DFT results

HSE06 run on InAs(110) on top of AlInAs2(100) [zincblende (110)] (remark: not checked against measurements) finished: valence offset (film less substrate) = 0.18 eV, conduction offset (film less substrate) = -0.94 eV